{"formula": "K2YSbSe4", "sg": "P2/m", "case": "iodine replacing selenium (next to 1 Sb and 2 Y), 1 out of 16", "xc": "LDA", "remark": "doubtful: the cells may differ in a second way, such as a distortion that only some of them made, so their differences needn't come from the stated change", "calculated largest energy gap near the Fermi level [eV]": 1.376}
{"formula": "TiNb2Cu", "sg": "P4mm", "case": "neutral Ti-on-Nb antisite (next to 2 Cu, 8 Nb and 4 Ti), 32-atom cell", "xc": "r²SCAN", "density of states within about 0.4 eV of the Fermi energy [states/eV per atom]": 1.018}
{"formula": "Sc5Te3", "sg": "P-31m", "case": "lutetium replacing scandium (5-fold site), 1 out of 30", "xc": "HSE", "substitution energy [eV]": 0.07}
{"formula": "Mg4IrRhSn2", "sg": "P-6m2", "xc": "BEEF-vdW", "density of states within about 0.4 eV of the Fermi energy [states/eV per atom]": 0.389}